vdW-DF-cx gives the (001) face of Pd₃AuSn (space group No. 15) (9.2-Å-thick slab) a calculated band gap of 0.00 eV.
PBEsol gives the (112̄0) face of VWAl (space group No. 156) (6.5-Å-thick slab) a calculated band gap of 0.00 eV.
rVV10 predicts that a freestanding sheet of BiSb₂Te₄ (space group No. 166) (2-layer slab) has a calculated band gap of 0.00 eV.
HISS gives the (100) surface of Mn2Fe5Al (space group I4/mmm) (3.9 Å film) a calculated band gap of 0.00 eV.